Calculated properties

rev-vdW-DF2 run on HfHN(ads) → HfH(ads) + N(ads) on HfN(100) (Hf/N termination) (remark: the saddle has no imaginary mode on a rigid slab; the program warned about an electronic state) finished: transition-state Hf–N bond length for the bond being broken = 3.16 angstrom, Bader charge on the adsorbate in the transition state (net) = -1.24 e, ZPVE correction to the forward barrier height = -0.01 eV